{"compound": "ordered LiBa0.5Ca0.5H3", "space_group": "P4/mmm, no. 123", "method": "PBEsol", "formation energy [eV atom⁻¹]": -0.5}
{"compound": "Li3RhF6", "space_group": "R3, no. 146", "system": "start: r²SCAN", "method": "GW (G0W0 from r2SCAN)", "calculated electronic band gap [eV]": 6.5}
{"compound": "KMo2P2", "space_group": "I4/mmm, no. 139", "method": "PBE", "V/N [Å³/atom]": 21}
{"compound": "Co2PtCu(0001) surface", "space_group": "P-3m1, no. 164", "method": "RPBE", "C adsorption energy (RPBE) [eV]": 3.47, "DFT-RPBE CH3 adsorption energy [eV]": 0.88, "RPBE ΔΔE_ads (C − CH3) [eV]": 2.59}